crystal  space group  functional  range of the O 1s binding energies over the sites in HSE06 [eV]
Sr₃Sn₂O₇  #63  HSE06, with a core hole  0.65
K2NiF4-type barium orthostannate  -  HSE06, with a core hole  0.65
CaFe2O4-type BaLa₂O₄  -  HSE06, with a core hole  0.19
holmium stannate pyrochlore  -  HSE06, with a core hole  0.12
Ti₉SnO₂₀  #12  HSE06, with a core hole  0.25